DFT results

Calculations on an O atom (neighbours Ga at 1.81 Å (which has 5 O), Ga at 1.83 Å (5 O), Zn at 1.99 Å (4 O); 3.27 Å from the defect) at an O vacancy holding one H (charge -1; as H on metal; the missing O was bonded to 2 Ga and 2 Zn; nearest metals Zn at 1.6 Å, Ga at 1.8 Å, Ga at 2.1 Å, Zn at 2.2 Å and Ga at 3.2 Å) in gallium zinc oxide (amorphous, 5 Ga per 1 Zn) with HSE06 on r2SCAN geometries (remark: such values missed their lab check; a learned potential made the glass; metals trap two of the electrons) yield a C_Q (e²qQ/h) of ¹⁷O of 4.84 MHz and an electric-field-gradient (EFG) asymmetry η of 0.53. With r2SCAN+rVV10, we obtain for Hf(NEtMe)4 adsorbed on α-cristobalite SiO2(101) with 4.9 F per nm² (not dissociated, surface concentration 0.61E14 cm-2) (remark: not checked against measurements) a ΔE_ads (negative means binding) of -0.92 eV. With r2SCAN+rVV10, we obtain for the reaction N2H4(g) + C2H5* → N2H3* + C2H6(g) (exchange with a surface group; the molecule's H atom bonds to the surface group's C atom, and the rest of the molecule stays on the surface) at a surface Ga atom on otherwise clean GaN(10-10) surface (next to an H-covered N atom, in-plane cell area 1.32 nm²) (remark: not checked against measurements) an adsorption energy prior to reaction, negative for binding of -2.17 eV, a reaction energy ΔE, separated reactants → separated products of -0.54 eV, an energy of reaction from isolated reactants to adsorbed products, before any product desorbs of -0.96 eV and a desorption energy of the volatile product of 0.42 eV. With optB88-vdW//rev-vdW-DF2, we obtain for Al(N(CH3)2)(Me-amd) adsorbed on Al/Cu-terminated η2-CuAl(001) (axes b < c < a) (Me-amd: N,N'-dimethylacetamidinate) (remark: the same calculation in rev-vdW-DF2 missed its lab check) a ΔE_form (ref. Al(s), CH4(g), NH3(g), H2(g)) of 2.51 eV. With hybrid DFT (HSE06), we obtain for a complex of a substitutional indium atom and a substitutional tellurium atom (In_Si–Te_Si) in Si (silicon) (charge 0, spin 1/2, about C3v symmetry, nucleus: Si with 4 Si at 2.35 to 2.36 Å, 5.77 Å from the atom with the most spin, mean of 6 alike) (remark: the cell is far too small for this state; the isotropic part lacks core polarization) an isotropic part of the ²⁹Si hyperfine tensor of -21.9 MHz and a silicon-29 dipolar hyperfine coupling constant (A∥ − A_iso)/2 of -0.35 MHz. With rev-vdW-DF2, we obtain for the conversion of adsorbed IrF2 and adsorbed hydrogen into adsorbed IrF and adsorbed HF on Ir(100) (remark: this method missed its lab check) an activation barrier from reactants adsorbed at infinite separation of 0.51 eV. With DFT (r2SCAN), we obtain for one impact of a neutral 50 eV Ar atom on β-Si3N4(0001) with 6.0 OH and 6.0 NH per nm² (incident along the normal, aimed at a point 0.1 Å from the highest Si atom, on a line that passes 0.96 Å from O 1.2 Å above the top and 1.84 Å from H 1.1 Å above the top, slab at 0 K, at the moment of the greatest force on the projectile) (remark: not checked against measurements; one trajectory, not a mean) an E_pot relative to the resting slab plus the isolated projectile of 21.67 eV. With LAK ΔSCF on r2SCAN geometries, we obtain for a Zn atom (neighbours O at 1.90, 1.94 and 2.01 Å; H at 1.80 Å; nearest metal Zn at 2.83 Å; 1.8 Å from the defect) at an O vacancy holding one H (charge +1; as H on metal; the missing O was bonded to 1 In and 3 Zn; nearest metals In at 2.0 Å, Zn at 2.1 Å, Zn at 2.3 Å, Zn at 3.1 Å and Zn at 3.2 Å) in indium zinc oxide (amorphous, 1 In per 5 Zn) (remark: not checked against measurements; a learned potential made the glass; without the cell's charged background, about 0.2 eV higher per unit of positive charge) a Zn 2p core-level binding energy shift relative to the Zn average in the defect-free film of 0.44 eV.